Crystal	Theory	Remark	Static relative permittivity
melt-quenched amorphous Zn0.58In0.42O1.21	r2SCAN	a learned potential made the glass	14.362
amorphous Mg36Al33Si31 oxide	r2SCAN	a learned potential made the glass	7.665
melt-quenched amorphous SiMgOxNy (Si:Mg = 85:15, O:N = 91:9)	r2SCAN	a learned potential made the glass	5.181
melt-quenched amorphous HfLaOxNy (Hf:La = 85:15, O:N = 62:38)	r2SCAN	a learned potential made the glass	24.978
melt-quenched amorphous Ge0.25Te0.4Se0.35	r2SCAN+rVV10	a learned potential made the glass	15.6
amorphous Si92O8 at 2.261 g/cm³	r2SCAN	a learned potential made the glass	13.882
melt-quenched amorphous Si0.4B0.36Ba0.24O1.58	r2SCAN	a learned potential made the glass	7.078
melt-quenched amorphous Ge0.14As0.17Se0.69	r2SCAN	a learned potential made the glass	8.550
melt-quenched amorphous In0.69Zn0.31O1.34	r2SCAN	a learned potential made the glass	15.511
melt-quenched amorphous In0.09Ge0.23Sb0.05Se0.63	r2SCAN	a learned potential made the glass	12.661
amorphous Sn52Si21W20Ga7 oxide	r2SCAN	a learned potential made the glass	10.568
melt-quenched amorphous AlSiOxNy (Al:Si = 88:12, O:N = 84:16)	r2SCAN	a learned potential made the glass	8.403
melt-quenched amorphous Hf0.5Zr0.28La0.22O1.89	r2SCAN	a learned potential made the glass	20.189
melt-quenched amorphous Ge0.21Te0.46Se0.08S0.25	r2SCAN	a learned potential made the glass	21.756
amorphous Si51Sr27B22 oxide	r2SCAN	a learned potential made the glass	6.346
melt-quenched amorphous SiCaOxNy (Si:Ca = 57:43, O:N = 72:28)	r2SCAN	a learned potential made the glass	10.623